Calculated properties

Q: What does hybrid DFT (HSE06) give for a Si atom (bonded to 1 H at 1.58 Å, 1 O at 1.64 Å and 2 Si at 2.32 to 2.37 Å; bonded to the added H; 0.7 Å into the Si from the interface) at interstitial H (charge +1; 1.2 Å into the Si from the interface) in a stack of (110)Si/SiO2 structure (remark: one small model of the interface; includes a wider rearrangement of the stack)?
A: The silicon partial atomic charge (IAO scheme, ground state) is 0.77 e.